{"compound": "Be2 F5 Rb1", "space_group": "No. 157", "method": "DFT-PBEsol", "density [g/cm³]": 2.98}